Calculated properties

| Compound | Symmetry | Case | Functional | Remark | Result |
|---|---|---|---|---|---|
| MnCo2Ir2ZnGa2 | P4mm | - | HISS | - | average DOS within approximately ±0.2 eV of the Fermi level 0.203 states/eV per atom; spin polarization near EF -16.79 %; maximum site-projected spin moment 4.266 Bohr magnetons |
| In2AlPAs2 | Pm, no. 6 | under uniaxial strain of +1% in the [001] direction | DFT (PBEsol) | - | average electron effective mass 0.04 m_e |
| Pd-Cu-Ag-In compound PdCu4Ag2In2 | C2/m, no. 12 | - | DFT-LDA | doubtful: it includes the strain energy of another functional's geometry | formation energy per atom 0.0 eV per atom |
| RuPd3GeSi3 | R3, no. 146 | constrained to the RuCo3GeSi3 lattice | DFT (PBEsol) | - | mean nearest-neighbour distance 2.402 Å; average Pd-site bond length (13 nearest neighbors) 2.592 Å |
| Os6BSi2 | P-62m | - | DFT (r2SCAN) | - | average DOS within approximately ±0.2 eV of the Fermi level 0.597 states/eV per atom |
| Rh-Au-Sn compound Rh4AuSn3 | P4/mmm, no. 123 | - | BEEF-vdW | - | average DOS within approximately ±0.2 eV of the Fermi level 0.452 states/eV per atom |
| barium vanadium manganese phosphide BaVMnP2 | I-4m2, no. 119 | (001) biaxial strain, ε = -0.75% | SevenNet-l3i5 (machine-learned potential) | - | V/N 19 Å^3/atom |
| PN2F5 | Immm, no. 71 | - | GW (G0W0 from HSE06) | - | calculated min. direct gap 13.29 eV |
| LiAl2IO6 | R3, no. 146 | constrained to the LiNi2IO6 lattice | hybrid DFT (HSE06) | - | calculated min. direct gap 4.728 eV |
| Sr3Ga3Ge2TaO14 | P321, no. 150 | +3% biaxial (0001) strain at constant perpendicular cell length | DD-r2SCANH | - | calculated min. direct gap 6.741 eV |
| V2WMn2 | R-3m | - | r2SCAN+rVV10 | doubtful: a missing or small moment may come from starting with too little spin, or none | V/N 12 Å^3/atom |
| Co2PdFe4 | I4mm | -1.6% biaxial strain in the (110) plane | DFT (r2SCAN) | - | relative change in the (110) interplanar spacing 1.303 % |
| Cs2Li2NiPdSe4 | Pmm2, no. 25 | - | hybrid DFT (HSE06) | - | V/N 30 Å^3/atom |
| Ce-Zn-In compound CeZnIn | P6_3/mmc, no. 194 | (11-20) biaxial strain, ε = +2.25% | HSEsol | doubtful: the cells may be in different spin or electronic states, so their differences needn't come from the stated change | magnetic moment per atom 0.5 μ_B/atom |
| ZrIr2Au | P4/mmm | - | PET-OMAD-S (machine-learned potential) | - | bulk modulus B 240 GPa |
| niobium gallium carbide Nb4GaC3 | P6_3/mmc, no. 194 | - | DFT (PBEsol) | - | V/N 13 Å^3/atom |
| ScPt2Hg | P4/mmm | - | r2SCAN-L | - | V/N 18 Å^3/atom |
| ordered Hf0.5Zr0.5PtPd2 | P4/mmm, no. 123 | (110) biaxial strain, ε = +1.6% | LDA (VWN) | doubtful: the average over energy may be far from the value at the Fermi level itself, and can even change the other way | average DOS within approximately ±0.2 eV of the Fermi level 0.288 states/eV per atom |
| Hf3TeSeS4 | - | ultrathin sheet | DFT (r2SCAN) | - | mean nearest-neighbour distance 2.588 Å; thickness between the outermost atoms 3.459 Å; lattice parameter a 6.440 Å; b lattice parameter 11.14 Å; average Hf-site bond length (6 nearest neighbors) 2.621 Å |
| Pt3Mn4Cu | I4/mmm | at 15 GPa | DFT (PBEsol) | - | average DOS within approximately ±0.2 eV of the Fermi level 1.098 states/eV per atom; spin polarization near EF 27.98 %; maximum site-projected spin moment 2.162 Bohr magnetons |
| K2ZrTiO6 | Cm | -0.8% uniaxial strain along [100] | DFT (PBEsol) | - | calculated band gap Eg 2.2 eV |
| copper silver oxide Cu3AgO4 | Cmmm, no. 65 | - | DFT-LDA | - | average DOS within approximately ±0.4 eV of the Fermi level 0.562 states/eV per atom |
| In3AsSb2 | P-3m1, no. 164 | P3m1 atomic arrangement with 17% mixed pairs | DFT (PBEsol) | doubtful: a label or description may not fit the structure that was computed | formation energy per atom 0.0 eV per atom |
| Zr-Ir-Zn compound ZrIrZn5 | P4/mmm, no. 123 | - | DFT (r2SCAN) | doubtful | unit-cell edge length c 6.006 Å |